DFT results

Task: estimate the one-shot HSE06 on r2SCAN+rVV10 orbitals and geometries result for a free-standing (001) film of 6 cation layers cut from polar orthorhombic (Pca21) ZrO2 (polar axis c, 1×2 cell, with 2 × (OH⁻ added on the positive face and H⁺ added on the negative face), doped with 1 Ti for Zr per 53 Å² cell, dopants in the outermost cation layer at the polarization's negative face) (remark: the same calculation in r2SCAN+rVV10 missed its lab check).
Answer: dopant segregation energy from the center of the film (negative when segregation is favored) -0.686 eV per Ti